We ran r2SCAN on r2SCAN+rVV10 geometries on a surface Ru atom (bonded to H and 9 Ru; level with the adsorbate-free surface's top heavy atom; one of 2 alike) beside reacted SiH2(NHtBu)2 (split into C8H21N2Si (on Ru) and H (on Ru)) on bare Ru(0001) (coverage 0.63 per nm²) (remark: other products may be lower) and found that its Q$_{Bader}$ of Ru (ground state) is 0.01 e and its final-state Bader charge of Ru, including the core-hole charge is -0.27 e.
We ran r2SCAN on r2SCAN+rVV10 geometries on a surface Ru atom (bonded to 6 Al and 4 Ru, and to Cl of the adsorbate; 0.1 Å above the adsorbate-free surface's top heavy atom; one of 2 alike) beside reacted BCl3 (split into BCl2 (on Ru) and Cl (on Al and Ru)) on bare RuAl (110) substrate (areal coverage of 1.00 per square nanometer) (remark: other products may be lower) and found that its Q$_{Bader}$ of Ru (ground state) is -1.53 e and its final-state Bader charge of Ru, including the core-hole charge is -1.40 e.
We ran r²SCAN on Ru migration by the interstitial mechanism in WN [Pm-3m] and found that its ruthenium Bader net charge in the minimum-energy state is 0.93 e, its μ(Ru) in the lowest-energy state is 0.0 Bohr magnetons, its relaxation volume in the lowest-energy state is 8.6 Å^3 and its shortest Ru–N interatomic distance in the most stable configuration is 2.09 angstrom.
When a Ru atom (in O3Ru; bonded to 3 O, and to 3 Si and 2 Ni of the surface) of reacted RuO4 (split into O3Ru (on Ni and Si) and O (on Si)) on bare NiSi(010), in the setting Pnma, whose b is the shortest axis (coverage 0.89 per nm²) is calculated with r2SCAN on r2SCAN+rVV10 geometries (remark: the thin slab distorts; the surface is metastable, as it has a lower form; other products may be lower), the Q$_{Bader}$ of Ru (ground state) is 0.39 e, the final-state Bader charge of Ru, including the core-hole charge is 0.15 e and the Bader electrons gained by the adsorbate upon core-hole creation (overestimates the charge transfer) is 1.10.